Crystal  Space group  Theory  Density of states within about 0.4 eV of the Fermi energy [states/eV per atom]
Co3NiSi8  Pmmm  TPSS  0.270